r²SCAN gives a two-dimensional crystal of YFeF6 (C2/m, no. 12) (1 layer) an ionization energy of 8.77 eV.

r²SCAN gives the (100) surface of ordered In0.6Ga0.4P (C2, no. 5) (4.5 Å film) an ionization energy of 4.50 eV.

rSCAN predicts that the (101) surface of BaPbCl4 (P4/mmm) (16.3 Å film) has an ionization energy of 7.33 eV.

LAK predicts that the (110) surface of Tl5BiSe4 (C2/m, no. 12) (8.3 Å film) has an ionization energy of 4.87 eV.

HISS gives the (11-20) surface of ordered In0.75Ga0.25P0.25As0.75 (P3m1, no. 156) (8.4 Å film) an ionization energy of 5.82 eV.

HSE06 gives the (010) surface of MgMnF4 (C2/c, no. 15) (10.8 Å film) an ionization energy of 7.71 eV.

LDA predicts that the (010) surface of AgCdInS3 (Cm, no. 8) (6.1 Å film) has an ionization energy of 5.89 eV.

HSE06 predicts that a thin film exposing the (10-10) face of KCoCl3 (about 12 Å thick (on the ordered crystal's own axes), with Rb for the outermost K) has an ionization energy of 6.20 eV.

HSE06 predicts that the (100) surface of GaAlNAs (Pmn21) (13.9 Å film) has an ionization energy of 5.18 eV.

HISS gives the (110) surface of Sr2AuN (P21/m) (8.9 Å film) an ionization energy of 2.29 eV.

GGA-PBEsol predicts that a thin film exposing the (010) face of Ga3PAs2 (about 10 Å thick ({10-10} on the underlying hexagonal axes)) has an ionization energy of 4.90 eV.

r2SCAN+D3(BJ)-ATM predicts that the (11-20) surface of B5PAs3Sb (R3m, no. 160) (3.4 Å film) has an ionization energy of 5.56 eV.

r²SCAN gives the (010) surface of ZnSe (Pmmn, no. 59) (18.4 Å film) an ionization energy of 5.84 eV. As measured, ZnSe (F-43m) has an ionisation energy of 6.82 eV (vacuum-cleaved surface).

TPSS gives the (010) surface of ordered Ga0.6Al0.4P (Imm2, no. 44) (9.6 Å film) an ionization energy of 5.59 eV.

HSE06 gives a sheet of InSe2 an ionization energy of 6.12 eV.

HLE17 gives the (100) surface of Cs3H2F (I4/mmm, no. 139) (8.7 Å film) an ionization energy of 3.97 eV.